Compound  Space group  System  Functional  Result
tetragonal BaSr2GaO  P4/mmm, No. 123  -  SOGGA  C33 79.08 GPa; C44 26.58 GPa; VRH Poisson's ratio 0.245; polycrystalline longitudinal sound velocity 3.929 km s⁻¹; polycrystalline transverse sound velocity 2.284 km s⁻¹; Debye temperature (elastic) 250.3 K
BaCu4As2  Cmmm  on the lattice of BaCu4P2  PBEsol  lowest zone-center optical phonon frequency (negative if imaginary) 56.55 cm-1